{"formula": "indium gallium antimonide (InGa7Sb8)", "sg": "No. 216", "xc": "B3LYP", "remark": "doubtful: it includes the strain energy of another functional's geometry", "formation energy referenced to the F-43m phases of InSb and GaSb [meV atom⁻¹]": 9.878}